Simulation summary

formula, system, functional, remark, result
the reaction HfCp2(NH)Cl* → HfCp2NCl* + H* on Hf/N-terminated HfN(100), -, rev-vdW-DF2, "the barrier may be too low, as DFT didn't follow the whole path; the barrier may be far too high, as the path may not begin at the reactant's lowest pose", N-H distance in the transition state (breaking bond) 1.42 Å; magnitude of the transition state's imaginary frequency (rigid slab) 675 cm-1; net Bader charge on the adsorbate in the transition state -0.91 e; zero-point correction to the forward barrier -0.05 eV
NH₃* + F* → NH₂* + HF* on Al/Cu-terminated θ-CuAl₂(101), -, rev-vdW-DF2, -, N-H distance in the transition state (breaking bond) 1.83 Å; H-F distance in the transition state (forming bond) 0.97 Å; magnitude of the transition state's imaginary frequency (rigid slab) 61 cm-1; net Bader charge on the adsorbate in the transition state -0.82 e; zero-point correction to the forward barrier -0.07 eV
reaction NH₃* + Cl* → NH₂* + HCl* on the Al/Ru-terminated RuAl(110) surface, -, rev-vdW-DF2, -, N-H distance in the transition state (breaking bond) 2.69 Å; H-Cl distance in the transition state (forming bond) 1.31 Å; magnitude of the transition state's imaginary frequency (rigid slab) 69 cm-1; net Bader charge on the adsorbate in the transition state -0.64 e; zero-point correction to the forward barrier -0.15 eV
reaction N₂H₄* → NH₂NH* + H* on Ru(0001) precovered with 1.3 COD per nm², "1.59 nm² cell, cod: 1,5-cyclooctadiene", rev-vdW-DF2, -, N-H distance in the transition state (breaking bond) 1.50 Å; magnitude of the transition state's imaginary frequency (rigid slab) 1231 cm-1; net Bader charge on the adsorbate in the transition state -0.22 e; zero-point correction to the forward barrier -0.26 eV